Crystal; Case; Theory; Remark; Result
vacant O site near the junction of Si₄O₅N₂ with the (001) surface of Si; site in the amorphous Si₄O₅N₂ film, 4.7 Å off interface 1, CN = 2 (Si); HSE06; "one site in one model; shallow levels aren't counted; the defect moves or rebonds away from this site; probably a metastable form"; ground-state charge state in the p-type limit (EF at the Si VBM) 2 e
a Si vacancy near the interface of HfO2 on Si(001); 3.1 Å into the Si from interface 1, the upper (001) face of Si against HfO2, at a site bonded to 4 Si; HISS; "one site in one model; shallow levels aren't counted; includes a wider rearrangement of the stack; the carrier is trapped on other atoms nearby"; "ground-state charge state in the p-type limit (EF at the Si VBM) 2 e; stable charge state with the Fermi level at the conduction band minimum of Si -2 e"